Simulation summary

Within r²SCAN molecular dynamics, a recoil event initiated on the oxygen sublattice of Ga1 In1 O4 Zn1 (layered, Ga/Zn-ordered structure, axes b < a < c, bonded to 2 Ga and 2 Zn, 182-atom cell at 0 K, kicked about 3° off [-100], 58° from pointing at a bonded neighbour, on a line that passes 0.5 Å from the Ga atom 3.9 Å ahead, one trajectory after a recoil of 24.8 eV) (remark: may be off, as a trajectory didn't conserve energy well) is found to have a distance of the struck atom from its site (at 314.54 fs) of 4.04 Å and a distance of the struck atom from its site (at 468.28 fs) of 3.75 Å. Within r²SCAN molecular dynamics, a recoil event initiated on the boron sublattice of B1 N1 (No. 216) (individual trajectory, 184-atom cell, T = 0 K, struck atom bound to 4 N atoms and given 61.6 eV of kinetic energy, directed about 3° from [-1-1-1] and 68° from the direction of a bonding partner, N atom 4.7 Å forward along the recoil axis at a lateral offset of 0.2 Å) is found to have a distance of the struck atom from its site (at 22.57 fs) of 3.61 Å, a distance of the struck atom from its site (at 34.05 fs) of 3.19 Å, a distance of the struck atom from its site (at 50.86 fs) of 2.53 Å, a distance of the struck atom from its site (at 75.93 fs) of 0.25 Å, a distance of the struck atom from its site (at 114.8 fs) of 0.79 Å and a distance of the struck atom from its site (at 172.29 fs) of 0.23 Å.